Computed values

| Crystal | Case | Theory | Remark | Surface segregation energy from a substitutional site in bulk Cu, solute left at its as-cleaved site (negative if bound) [eV] |
|---|---|---|---|---|
| F at the Σ5 (001) twist boundary in face-centred cubic Cu | solute coverage of one atom per 0.64 nm² | r²SCAN | not checked against measurements | -2.22 |